First-principles data

[HSEsol] (001) NbVSi surface [Pnma], slab thickness = 15.7 Å (remark: doubtful: it includes the strain energy of another functional's geometry): specific surface energy = 3.3 J/m^2
[HSE06@PBE] BiSbS₂I₂ [Pmn2₁], freestanding sheet, thickness 1 layer (remark: doubtful: the k-points may have missed a band edge, or a crossing of bands): IP = 6.2 eV
[r²SCAN] TiSiC₂ [P6₃mc], In incorporated on the Si sublattice (In_Si), 1/8 substitution: a = 3.260 Å, c-axis length = 10.48 Å, mean distance between the dopant and its 4 nearest neighbours = 2.192 Å, per-atom volume change ΔV/V0 = 3.113 %
[r2SCAN+D3(BJ)-ATM] LaPS [Pnma], Ge incorporated on the P sublattice (Ge_P), 1/8 substitution: energy of substitution = 1.1 eV